Calculated properties

crystal  space group  functional  volumetric mass density [g/cm³]  average nearest-neighbor distance ⟨d<sub>NN</sub>⟩ [Å]  unit-cell parameter a [Å]  cell length b [Å]  unit-cell edge length c [Å]  average Al-site bond length (6 nearest neighbors) [Å]
AlGaO<sub>3</sub>  No. 62  DFT-PBE  4.987  1.845  4.965  7.848  4.946  2.121